amorphous alumina with an AuSc metal gate by r2SCAN (remark: a learned potential made the glass; this method failed a lab check: effective work function on HfO₂) -> EWF 3.62 eV
Ag(111) on NaTaO3(120) (orthorhombic perovskite structure) by r2SCAN+rVV10 with HSE06 band edges -> Schottky barrier height for electrons 0.105 eV